DFT results

[HSE06 hybrid DFT] Ag₂HgO₄ [I4₁/a]: theoretical lowest direct band-gap energy E_dir = 1.897 eV